[rev-vdW-DF2] Hf(NH3)CpCl2 adsorbed on Hf/N-terminated HfN(100) (remark: the program warned about an electronic state; some starts fell apart, so it may be short-lived): shortest interfacial Hf–N bond, adsorbate Hf to surface N = 2.29 Å, shortest adsorbate-surface Hf-Hf bond length = 3.17 Å, shortest interfacial C–Hf bond, adsorbate C to surface Hf = 2.74 Å, shortest interfacial Cl–Hf bond, adsorbate Cl to surface Hf = 2.53 Å, longest Hf–C bond in the adsorbed species = 2.55 Å, maximum C–C bond distance in the adsorbate = 1.45 Å